First-principles data

[r2SCANh] monoclinic Zn₂₃SnMo₈N₃₂ (space group Cm, monoclinic): V/N = 12 Å^3/atom